Computed values

reconstructed a-InGaZnO4 surface with OH, further modified with 5.2 HCl per nm², recoil ejection of H2O from the surface, kick along the outward normal to the group H2O as a whole, which has no covalent bonds to the surface and whose O lies 1.08 Å below the highest atom, 1.16 nm² cell at 0 K, one trajectory after a recoil of 1.122 eV by r²SCAN molecular dynamics (remark: may be off, as the trajectory didn't conserve energy well; a learned potential made the glass) => greatest force pulling the H2O back 0.69 eV/Å, rise of the H2O at the greatest force 0.44 Å, angle of its flight from the normal (as the H2O comes clear) 4 degrees, kinetic energy of its lateral motion (as the H2O comes clear) 0.00 eV, kinetic energy of its rotation and vibration (as the H2O comes clear) 0.01 eV, kinetic energy of the slab (as the H2O comes clear) 0.16 eV